[ωB97M-V//r2SCAN+rVV10] HBr on Si(100)-(2×1) with each dimer atom capped by a single H, molecular adsorption, coverage 0.85 nm⁻² (remark: not checked against measurements): binding energy to the surface (negative if bound) = -0.19 eV
[r²SCAN] amorphous In-Ga mixed oxide with a molar In-to-Ga ratio of 1:1, O atom (bonded to 3 In and 1 Ga at 1.98 to 2.32 Å), melt-quench model no. 1, without defects (remark: such values missed their lab check; a learned potential made the glass): ¹⁷O quadrupolar coupling constant C_Q = 2.45 MHz, η (EFG) = 0.56
[r2SCAN with half a core hole] amorphous InGaZnO4 quenched at 270 K/ps, O atom (neighbours Ga at 1.79 Å (which has 4 O), Ga at 1.88 Å (5 O), Zn at 2.01 Å (5 O)), quench 4, defect-free, rearranged to lower energy, 1 eV broadening, energies calibrated to expt. ZnO peak (remark: such values missed their lab check; a learned potential made the glass): leading-edge position of the O K-edge XAS at σ_abs = 0.25 Mb = 532.66 eV, O K-edge XAS centroid (528–548 eV) = 539.05 eV, O K-edge XAS peak position (1st of 2 peaks) = 536.0 eV, O K-edge absorption peak energy (2nd of 2 peaks) = 539.1 eV
[PBEsol on rescaled r2SCAN geometries] TaN (space group P-6m2), free-standing 0.99 nm diameter [10-10] nanowire, 36 atoms per repeat, as Ta18N18 (remark: not checked against measurements): energy per atom relative to the bulk crystal at 0 K = 1.003 eV per atom, energy relative to bulk, normalised to the nominal surface area (T = 0 K) = 3.71 J/m2
[PBEsol + Landauer transport] IrAl(110) (CsCl-type) / TaN(111) (rock-salt, 7 atomic layers, N-terminated) / IrAl(110) (CsCl-type) stack, layers named in order from the bottom, domain matching 8:12:8 in surface cells, strain within 3.2%, close-packed rows offset in azimuth by 7° then 7° relative to the preceding layer (remark: the same calculation in r2SCAN missed its lab check on sharp joins of pure metals; an idealized interface; a layer is distorted or partly rebuilt; a lower structure may exist): ASR (area-specific resistance) = 14.6 fΩ m², mean reflection coefficient for electrons = 81.9 %, ballistic Landauer conductance per unit area = 0.05608 ×10¹⁵ S/m²
[scalar-relativistic r2SCAN] two-atom system of uncharged Nb and Tc in free space, lowest-energy electronic state found: energy of the highest occupied orbital at an internuclear distance of 0.3 Å = -3.15 eV, energy of the highest occupied orbital at an internuclear distance of 0.35 Å = -3.15 eV, energy of the highest occupied orbital at an internuclear distance of 0.4 Å = -2.92 eV, energy of the highest occupied orbital at an internuclear distance of 0.45 Å = -3.14 eV, energy of the highest occupied orbital at an internuclear distance of 0.5 Å = -3.09 eV, energy of the highest occupied orbital at an internuclear distance of 0.6 Å = -2.83 eV
[r2SCAN+SOC + Boltzmann transport with a constant mean free path] Li4Ba3Sn8 (space group C2/m, monoclinic), r2SCAN-relaxed structure, b < c < a (remark: the same calculation in r2SCAN missed its lab check; a component's sign depends on the scattering that is assumed; so anisotropic that a polycrystal's value can lie far from the mean): ordinary ⟨R_H⟩ (295 K, B → 0, orientation average) = -35.6 ×10⁻¹⁰ m³/C
[r2SCAN+rVV10] amorphous SiCN:H dielectric whose H atomic fraction is 21% (represented by Si46N32C26H28), one Ar atom, at the limiting constriction of one cell, ringed by 6 Si, 3 C and 3 N atoms, centre 0.64 Å from the nearest atom of the unperturbed matrix, nearest contact Ar–H at 2.30 Å (remark: the glass is a bond-switching model; bonds of the glass change): hopping distance for the barrier crossing = 4.5 angstrom, largest net atomic displacement in the glass network on barrier crossing = 1.2 angstrom, energy barrier for that single jump from its higher-energy side at coarser settings = 2.17 eV, hopping barrier for that one jump from its deeper minimum, using coarser settings = 2.65 eV
[detailed balance with unit sticking on optB88-vdW//rev-vdW-DF2] CO2 on Ru(0001) (remark: the same calculation in rev-vdW-DF2 missed its lab check on binding energies): base-10 logarithm of the desorption rate constant in s⁻¹ at 200 °C = 11.4, base-10 logarithm of the desorption rate constant in s⁻¹ at 300 °C = 12.2, base-10 logarithm of the desorption rate constant in s⁻¹ at 400 °C = 12.8
[r2SCAN+rVV10] amorphous Al2O3 with 7.2 OH per nm², reaction O-H* + WCl5 → O-WCl4* + HCl, 1.11 nm² cell (remark: this method missed its lab check on barriers; a lower path may exist; one patch of a glass that a learned potential made; the slab has a lower form): E_TS − E(separated reactants) = -1.41 eV
[harmonic transition-state theory on optB88-vdW//rev-vdW-DF2] reaction SiH2SiH2* → 2 SiH2* on Si-terminated C54-TiSi2(111) (remark: the same calculation in rev-vdW-DF2 missed its lab check on barriers; the saddle has no imaginary mode on a rigid slab): log10 of the forward rate constant in s⁻¹ at 200 °C = 7.2, log10 of the forward rate constant in s⁻¹ at 300 °C = 8.1, log10 of the forward rate constant in s⁻¹ at 400 °C = 8.7, log10 of the site-normalized backward rate constant in s⁻¹ at unit coverages, 300 °C = 7.0
[LC-ωPBE-D3(BJ)/SMD//B3LYP-D4 with no outer waters and a literature proton hydration energy] aqueous half-reaction [MoO2F2(H2O)2] + e⁻ ⇌ [MoOF2(OH)2]⁻ + H2O (remark: the same calculation in ωB97M-V/SMD missed its lab check; the method's mean absolute error on like measurements is 0.44 V): standard-state reduction potential referenced to SHE = 0.30 V
[RPBE//rev-vdW-DF2] C2H6 on MnP-type RhSi(011), Si-terminated, in the b < a < c axis setting (remark: the same calculation in rev-vdW-DF2 missed its lab check): ΔE_ads (negative for stable adsorption) = 0.16 eV, formation energy relative to CH4(g) and H2(g) = 0.98 eV
[r2SCAN-D4//ωB97X-D3(BJ)] fragmentation of an isolated ZrCl4(CO) molecule into ZrCl4⁻ and CO upon electron attachment (remark: not checked against measurements): minimum energy thermochemically required for the reaction at 0 K = -1.24 eV
[r2SCAN+SOC] koutekite (Cu5As2), r²SCAN geometry, c < a < b setting: areal ballistic conductance for transport normal to the (111) plane = 0.535 ×10¹⁵ S/m²
[r2SCAN+rVV10] wurtzite AlN doped with 4.17% B on the cation sites, (0001) layer, -2% biaxial strain, one quasi-random Al46B2N48 structure, lowest polarization-inversion path found with no constraint on the path, 48 formula units: transition-state cell volume normalised by the number of cation sites = 20.11 Å³, c/a at the transition state = 1.685, calculated electronic band gap (at the transition state) = 4.7 eV
[RPBE on r2SCAN geometries] W (space group Pm-3n, cubic), Ru_i diffusion (remark: not checked against measurements): transition-state solution energy of Ru, highest saddle, vs. elemental bulk Ru = 7.07 eV
[rev-vdW-DF2 on r2SCAN+rVV10 geometries] OSG (SiCOH) with one methyl group per Si atom (modeled as Si22C22O33H66), one H2O molecule (remark: not checked against measurements; the glass is a bond-switching model; in some cells a lower path may be missing): gas permeation barrier, taken as the maximum insertion energy along the easiest path through the glass with respect to the free gas (median of 5 supercells) = -0.03 eV, median diffusion barrier over 5 cells (highest point on the lowest-barrier path through the glass, relative to the lowest-energy site) = 0.48 eV
[r2SCAN-D4//ωB97X-D3(BJ)] gas-phase dissociative electron attachment e⁻ + In(C5Me5)Me → In(C5Me5)⁻ + CH3 (remark: not checked against measurements): minimum energy thermochemically required for the reaction at 0 K = 0.40 eV
[ωB97M-V/SMD//B3LYP-D4 with 12 explicit outer waters plus a DLPNO-CCSD(T) correction found without them] aqueous equilibrium [WO2(O2)(OH)]⁻ + H2O2 ⇌ [WO(O2)2(OH)(H2O)]⁻, ligand, in any protonation state: peroxide (remark: not checked against measurements, and ωB97M-V/SMD's mean absolute error on binding constants is 1.8 log units): common logarithm of the reaction equilibrium constant at 25 °C = 9.4
[r2SCAN+rVV10] Ir(111) bearing 8.8 terrace F per nm², etch step *IrF3 + *F → IrF4(g) (the Ir is an adatom, and takes F from the terrace), cell area 1.02 nm² (remark: not checked against measurements): reaction barrier = 0.87 eV, activation energy of the reverse reaction, measured from the adsorbed products = 0.33 eV
[DFT-LDA] wurtzite GaN doped with 50% In on the cation sites, fully relaxed Ga24In24N48 supercell, one special quasi-random structure (remark: not checked against measurements): lattice constant a = 3.327 angstrom, lattice parameter c = 5.396 angstrom
[LAK] Ti6Si2B (space group P-62m, hexagonal), structure optimized with r2SCAN: average Fermi velocity = 3.37 ×10⁵ m/s
[PBE0-D3(BJ) on r2SCAN+rVV10 geometries] amorphous sp²-bonded BN, reaction B-N + NH3 → B-NH2 + H-N of one molecule with one B-N bond, at one 1.46 Å bond picked as typical, with the attacked B bonded to 3 N, and the leaving N to 3 B at angles of 106° and 128° to the bond (remark: barely checked against measurements; the glass is a bond-switching model; other bonds change too; probably about 0.2 eV too low, to judge by coupled cluster on molecules; the highest of 2 saddles): transition-state energy relative to the gas-phase molecule and pristine glass = 1.79 eV
[r2SCAN+rVV10] pseudomorphic W on bare TiN(111), ending in Ti: minimum principal in-plane strain of the film relative to its bulk bcc (110) plane (tension positive) = -5.5 %, major principal misfit strain vs its own bcc (110) (positive = tensile) = 15.7 %, biaxial strain ε vs. fcc (111) at equal volume per atom (tensile > 0) = 6.0 %
[r²SCAN] monoclinic HfO2 (space group P21/c, monoclinic), sulfur-for-oxygen substitution, O site type: 3 × Hf at mean 2.08 Å, spin polarization 0 μB at q = +8 and 1 μB at q = +7 (remark: it has rearranged away from the named sites; the same atoms are lower as another defect; one charge is never the lowest (negative U); an unsure charge correction; such values missed their lab check): Franck–Condon shift d_FC in charge state +7, from the geometry of charge state +8 = 2.72 eV
[HSE06 on r2SCAN geometries] amorphous In-Ga oxide (In:Ga = 3:1), In atom (neighbours O at 2.11, 2.13, 2.16, 2.23 and 2.26 Å; nearest metal In at 3.24 Å; 2.22 Å from the defect) with the most spin in its sphere at an O vacancy (charge +1; the missing O was bonded to 4 In; nearest metals In at 2.2 Å, In at 2.3 Å, In at 2.3 Å, In at 2.4 Å and In at 3.6 Å) (remark: not checked against measurements; a learned potential made the glass; it may ionize in a larger cell; this method's Ga and In couplings were 30 to 70% too small in two measured radicals; the isotropic part lacks core polarization; this form is never the stable one in HSE06): isotropic hyperfine parameter a for In-115 = 1012 MHz, smallest-magnitude principal value of the ¹¹⁵In hyperfine tensor = 982 MHz, ¹¹⁵In A-tensor principal value (middle by absolute value) = 983 MHz, largest-magnitude principal value of the ¹¹⁵In hyperfine tensor = 1073 MHz
[r2SCAN+rVV10] amorphous SiO2 (densified), one HF molecule, solute at rest in its lowest-energy site in one amorphous cell, centred 2.58 Å from the nearest atom of the solute-free host, minimum solute–host separation r(H–O) = 1.66 Å (remark: the glass is a bond-switching model): molecular Bader charge = -0.04 e, intramolecular bond distance = 0.954 angstrom, max. glass-atom displacement = 0.05 angstrom, strain energy stored in the glass = 0.07 eV
[ωB97M-V/SMD//B3LYP-D4] neutral Ge–Si bond hydrolysis in GeH3–SiH3 (SiGe cluster model) in water, +3 explicit H2O, pure H2O, direct, no adduct (remark: this method missed its lab check): reactant complex (RC) electronic energy relative to infinitely separated reactants = -17.0 kJ/mol, electronic energy of the first transition state relative to the separated reactants (Ge-O forms and Ge-Si breaks) = 163.2 kJ/mol, electronic energy of the intermediate (bond cleaved, new group on the center) relative to the separated reactants = 147.9 kJ/mol, ΔE_elec of transition state TS2 (2-fold H transfer) vs. separated reactants = 160.1 kJ/mol, E_el(product complex) − E_el(separated reactants) = -13.1 kJ/mol
[r2SCAN+rVV10] phosphosilicate glass with one P to eight Si (modelled as Si32P4O74), one NH3 molecule (remark: not checked against measurements; the glass is a bond-switching model): insertion energy at the most favorable site (from the gas phase, negative when bound, median across 5 cells) = -0.78 eV, E_sol + ΔZPE (lowest-energy site, free-gas reference, negative if bound, median of 5 cells) = -0.60 eV
[DFT-LDA] Pca2₁ ZrO2 with 3.12% Mg on cation sites, compensated by vacancies on 1.56% of O sites, (111) epitaxial film, biaxial strain of +3%, alloy modelled by one Zr31MgO63 SQS, spatially uniform switching by oxygen transit through the metal planes, via Pbcm (remark: the same calculation in r2SCAN+rVV10 missed its lab check; the polar phase is strongly distorted; real films switch at far lower fields): homogeneous-switching coercive field from the path's steepest slope, forward = 15.9 MV/cm, backward intrinsic coercive field (maximum-slope estimate from the switching path) = 16.9 MV/cm
[harmonic transition-state theory on optB88-vdW//rev-vdW-DF2] Al(CH3)2* + MoO2Cl2* → Al(CH3)2Cl* + MoO2Cl* on Mo(111) (remark: the same calculation in rev-vdW-DF2 missed its lab check on barriers): log10 of the site-normalized backward rate constant in s⁻¹ at unit coverages, 300 °C = 7.2